| Formula | Space group | Theory | K0 [GPa] |
|---|---|---|---|
| Bi₄O₄TeS | Cmmm, orthorhombic | MACE-MPA-0 (machine-learned potential) | 88 |
| Zr2Mo3Ge4 | P21/c | PET-OMat-S (machine-learned potential) | 160 |
| Na₁₀LiCuAs₄ | P2/m, monoclinic | PET-MAD-S 1.6 (machine-learned potential) | 24 |
| GdYSc₂O₆ | Pmn2₁, orthorhombic | PBEsol | 176 |
| MgZnGaPN₄ | Pc, monoclinic | PBEsol | 178 |
| Pb₂Sn₄TeSSe₄ | Cmmm, orthorhombic | PBEsol | 53 |
| tungsten digermanide (WGe₂) | P6₂22, hexagonal | r2SCAN | 189 |
| BaAu₂AgGa | I4̄m2, tetragonal | PBEsol | 71 |
| Sr₆AlInO₂ | Fm3̄m, cubic | vdW-DF-cx | 43 |
| V₂OH₂F₂ | C2/c, monoclinic | PBEsol | 76 |
| SrPtPdO₆ | P312, trigonal | SevenNet-0 (machine-learned potential) | 91 |
| Ru₂Rh₃Pt₂ | C2/m, monoclinic | PBEsol | 309 |
| RaGa₂Br₆ | R3, rhombohedral | rVV10 | 11 |
| NbIr₃ | R3̄m, rhombohedral | HSE06 | 357 |
| TaFeTe₂ | P3m1, trigonal | rVV10 | 48 |
| Y3NiZn2Al3 | P-62m | PBEsol | 84 |
| Rb₂PdH₄ | I4/mmm, tetragonal | PET-OMAD-S (machine-learned potential) | 14 |
| YAgS₂ | C2/m, monoclinic | PBEsol | 58 |
| barium zinc oxide (BaZnO₂) | P3₁21, trigonal | rigid-ion Morse (force field) | 77 |
| ThPt₂Si₂ | Fmmm, orthorhombic | SevenNet-l3i5 (machine-learned potential) | 154 |
| SrMg₂H₆ | P3̄1m, trigonal | PET-OMat-S+D3(BJ) (machine-learned potential) | 38 |
| Ta₃V₂C₅ | C2/m, monoclinic | PBEsol | 314 |
| CrAsSe | P2₁3, cubic | r2SCAN | 89 |
| V2CSn MAX phase | P63/mmc | PET-MAD-S 1.6 (machine-learned potential) | 148 |